Calculated properties

Formula, Space group, Method, "Height above the crystal of the lowest other structure found, in a learned potential at its own relaxed structures [meV per atom]"
trigonal Co₄PtP, P3m1, the learned potential PET-OMATPES, -91
hexagonal Zr₅Pt₃Cu, P6₃/mcm, the learned potential PET-MAD, -34